We ran GGA-PBEsol on the (001) surface of CrSi in P213 (9.1 Å film) (remark: doubtful) and found that its mean distance to the nearest neighbour is 2.307 Å, its distance between the film's outermost nuclei is 7.697 Å and its shortest distance between two atoms is 2.220 Å.

When SiO₂(101̄0) in R32 (9.3 Å slab) is calculated with GGA-PBE, the mean distance to the nearest neighbour is 1.621 Å, the distance between the film's outermost nuclei is 10.57 Å and the shortest distance between two atoms is 1.524 Å.